Formula  Symmetry  Functional  Result
Lu2Zn17  #166  r2SCAN  interband ε2 (3 eV) 22; interband ε2 (5 eV) 5.1
Ag5Pb2O6  #162  r2SCAN  interband ε2 (3 eV) 4.8; interband ε2 (5 eV) 5.0
Ti5VC3  #12  r2SCAN  interband ε2 (0.5 eV) 27; interband ε2 (0.75 eV) 23; interband ε2 (1 eV) 24; interband ε2 (1.25 eV) 23; interband ε2 (1.5 eV) 19; interband ε2 (2 eV) 17
Y6Mg23S  #225  r2SCAN  interband ε2 (0.5 eV) 72; interband ε2 (0.75 eV) 75; interband ε2 (1 eV) 63; interband ε2 (1.25 eV) 44; interband ε2 (1.5 eV) 27; interband ε2 (2 eV) 21
Pt4AuIn  #11  r2SCAN  interband ε2 (0.5 eV) 98; interband ε2 (0.75 eV) 52; interband ε2 (1 eV) 38; interband ε2 (1.25 eV) 31; interband ε2 (1.5 eV) 27; interband ε2 (2 eV) 19
Zr2ZnIn  #123  r2SCAN  interband ε2 (0.5 eV) 53; interband ε2 (0.75 eV) 43; interband ε2 (1 eV) 37; interband ε2 (1.25 eV) 25; interband ε2 (1.5 eV) 19; interband ε2 (2 eV) 14
Fe5Pt  P4/mmm  r2SCAN  interband ε2 (3 eV) 14; interband ε2 (5 eV) 6.2
SnSbAs2  Cm  r2SCAN+rVV10  interband ε2 (0.5 eV) 68; interband ε2 (0.75 eV) 19; interband ε2 (1 eV) 9.1; interband ε2 (1.25 eV) 16; interband ε2 (1.5 eV) 40; interband ε2 (2 eV) 34
CoPdRh2O6  #65  r2SCAN+U  interband ε2 (0.5 eV) 25; interband ε2 (0.75 eV) 16; interband ε2 (1 eV) 7.2; interband ε2 (1.25 eV) 4.8; interband ε2 (1.5 eV) 3.1; interband ε2 (2 eV) 2.7
Mn2CoPd  P4/mmm  r2SCAN  interband ε2 (3 eV) 15; interband ε2 (5 eV) 8.6
SrTa3Se6  #193  r2SCAN+rVV10  interband ε2 (0.5 eV) 0.12; interband ε2 (0.75 eV) 0.00; interband ε2 (1 eV) 0.00; interband ε2 (1.25 eV) 0.00; interband ε2 (1.5 eV) 0.04; interband ε2 (2 eV) 5.0
Ca2Ag3Zn  #69  r2SCAN  interband ε2 (3 eV) 3.2; interband ε2 (5 eV) 3.7
Zr3PdPt2ZnGa2  #38  r2SCAN  interband ε2 (3 eV) 15; interband ε2 (5 eV) 11
ThMg2  Fd-3m  r2SCAN  interband ε2 (0.5 eV) 117; interband ε2 (0.75 eV) 83; interband ε2 (1 eV) 38; interband ε2 (1.25 eV) 37; interband ε2 (1.5 eV) 35; interband ε2 (2 eV) 30
Ca2Pt3AgSi4  #115  r2SCAN  interband ε2 (0.5 eV) 73; interband ε2 (0.75 eV) 56; interband ε2 (1 eV) 41; interband ε2 (1.25 eV) 24; interband ε2 (1.5 eV) 21; interband ε2 (2 eV) 11
Ba2Pt4CuAs3  #115  r2SCAN  interband ε2 (3 eV) 10; interband ε2 (5 eV) 6.6
Mg3Ag2Zn  Cmmm  r2SCAN  interband ε2 (3 eV) 3.6; interband ε2 (5 eV) 1.9
Cu6ZnGa2  #12  r2SCAN  interband ε2 (3 eV) 9.9; interband ε2 (5 eV) 7.3
LaRhPdIn  #164  r2SCAN  interband ε2 (3 eV) 11; interband ε2 (5 eV) 6.8
Ta3Al3B  Fd-3m  r2SCAN  interband ε2 (0.5 eV) 65; interband ε2 (0.75 eV) 53; interband ε2 (1 eV) 44; interband ε2 (1.25 eV) 36; interband ε2 (1.5 eV) 28; interband ε2 (2 eV) 24
TaNbC  P3m1  r2SCAN  interband ε2 (0.5 eV) 53; interband ε2 (0.75 eV) 47; interband ε2 (1 eV) 37; interband ε2 (1.25 eV) 29; interband ε2 (1.5 eV) 24; interband ε2 (2 eV) 21
ScMgZrZn  #216  r2SCAN  interband ε2 (3 eV) 12; interband ε2 (5 eV) 5.0
Y3SnN  #221  r2SCAN  interband ε2 (3 eV) 14; interband ε2 (5 eV) 7.5
CaNiIn  #62  r2SCAN  interband ε2 (0.5 eV) 54; interband ε2 (0.75 eV) 46; interband ε2 (1 eV) 36; interband ε2 (1.25 eV) 30; interband ε2 (1.5 eV) 20; interband ε2 (2 eV) 14
Zr3AgO  #221  r2SCAN  interband ε2 (3 eV) 11; interband ε2 (5 eV) 7.6
LaIrInGa4  #123  r2SCAN  interband ε2 (0.5 eV) 37; interband ε2 (0.75 eV) 35; interband ε2 (1 eV) 31; interband ε2 (1.25 eV) 24; interband ε2 (1.5 eV) 20; interband ε2 (2 eV) 18
HfRhPt4  C2/m  r2SCAN  interband ε2 (3 eV) 16; interband ε2 (5 eV) 10
BaNi  P63/mmc  r2SCAN+rVV10  interband ε2 (3 eV) 10; interband ε2 (5 eV) 3.0
Y4Pd3Sn  #25  r2SCAN  interband ε2 (3 eV) 8.7; interband ε2 (5 eV) 6.5
SrSb5  #12  r2SCAN+rVV10  interband ε2 (0.5 eV) 79; interband ε2 (0.75 eV) 74; interband ε2 (1 eV) 51; interband ε2 (1.25 eV) 40; interband ε2 (1.5 eV) 28; interband ε2 (2 eV) 24
Sc6RhIn5  #65  r2SCAN  interband ε2 (0.5 eV) 59; interband ε2 (0.75 eV) 43; interband ε2 (1 eV) 36; interband ε2 (1.25 eV) 35; interband ε2 (1.5 eV) 25; interband ε2 (2 eV) 18
La3Ni7Zn2  #166  r2SCAN  interband ε2 (3 eV) 16; interband ε2 (5 eV) 6.5